{"compound": "CeBe₁₃", "space_group": "Fm3̄c", "method": "r2SCAN", "Ce magnetic moment [μB]": 0.69}
{"compound": "Fe₁₄ZnAl", "space_group": "P4/mmm", "method": "r2SCAN", "Zn magnetic moment [μB]": -0.09, "Al magnetic moment [μB]": -0.15}
{"compound": "K₂TaBr₆", "space_group": "P2₁/c", "method": "r2SCAN+rVV10", "Ta magnetic moment [μB]": 0.61}
{"compound": "CsReCl2F6", "space_group": "P21/c", "method": "r2SCAN", "Re magnetic moment [μB]": 0.91}
{"compound": "La₂TiPd₃Sb₄", "space_group": "P4̄m2", "method": "r2SCAN", "La magnetic moment [μB]": 0.11, "Ti magnetic moment [μB]": 1.09}
{"compound": "Sc₄ZnGeC₂", "space_group": "P6̄m2", "method": "r2SCAN", "Zn magnetic moment [μB]": 0.19}
{"compound": "Ni₂Rh₇Ir₂", "space_group": "P1̄", "method": "r2SCAN", "Ni magnetic moment [μB]": 0.69, "Ir magnetic moment [μB]": 0.09}
{"compound": "ZnMnAsO₆", "space_group": "P3̄1c", "method": "r2SCAN+U", "Mn magnetic moment [μB]": 2.53, "O magnetic moment [μB]": -0.15}
{"compound": "Zr₃Ti₂Ga₃", "space_group": "P6₃/mcm", "method": "r2SCAN", "Zr magnetic moment [μB]": 0.05, "Ti magnetic moment [μB]": 0.59}
{"compound": "MgCr₂Al₁₀", "space_group": "Cmcm", "method": "r2SCAN", "Mg magnetic moment [μB]": -0.09, "Cr magnetic moment [μB]": 2.48}
{"compound": "CsCrN₂", "space_group": "Fd3̄m", "method": "r2SCAN", "Cr magnetic moment [μB]": 0.99, "N magnetic moment [μB]": -0.14}
{"compound": "Ca₂La₃Mg₃", "space_group": "Immm", "method": "r2SCAN", "Ca magnetic moment [μB]": 0.12}
{"compound": "Rh₂Pt₃Sn", "space_group": "Fddd", "method": "r2SCAN", "Rh magnetic moment [μB]": 0.58}
{"compound": "Zn(VO)2(PO4)2", "space_group": "Fdd2", "method": "r2SCAN+U", "V magnetic moment [μB]": 0.74}
{"compound": "Ba2SrTcO6", "space_group": "P21/c", "method": "r2SCAN", "Tc magnetic moment [μB]": 0.55}
{"compound": "KTlPu₂Cl₈", "space_group": "P2/m", "method": "r2SCAN+rVV10", "Pu magnetic moment [μB]": 4.79}